DFT results

HfZrBi [Pnma]; DFT (PBEsol); density of states within about 0.4 eV of the Fermi level 0.777 states/eV per atom; shear modulus (Hill average) 41.47 GPa; Young's modulus (Hill average) 110.3 GPa; Poisson's ratio (Hill average) 0.330; longitudinal speed of sound in a polycrystal 3.755 km/s; transverse speed of sound in a polycrystal 1.890 km/s
AgCu₂Y₅ [No. 140], neutral C in an interstitial position, 32 atoms per supercell; HSE06 hybrid DFT; density of states within about 0.4 eV of the Fermi level 0.853 states/eV per atom
Ga₃PdRh₂Sc₃ [No. 157], neutral vacancy on the Ga sublattice, relative to the pure elements, supercell of 27 atoms; DFT (PBEsol); formation energy 2.12 eV
(101̄1)-oriented Ge₂Mn₃ surface [No. 166], film 8.4 angstroms in thickness; DFT (PBEsol) (remark: doubtful); surface energy 1.68 J/m²
S₈Zr₅ [No. 166], neutral vacancy on the S sublattice (3-fold site), 26-atom supercell, Zr-rich conditions; PET-OMat-S (machine-learned potential); formation energy 0.67 eV
AsBa₃Br₂Cl [No. 123]; r2SCAN meta-GGA; calculated band gap 1.18 eV
F₄KMn [No. 14], neutral native K interstitial, relative to the pure elements, supercell of 24 atoms; r2SCAN+rVV10 (remark: doubtful: it includes the strain energy of another functional's geometry); formation energy -0.81 eV
Nb₉Ni₂Pt₁₆ [No. 71], closely spaced dopants; DFT (PBEsol); density of states within about 0.4 eV of the Fermi level 0.580 states/eV per atom; interaction energy of the pair (negative for attraction) 0.111 eV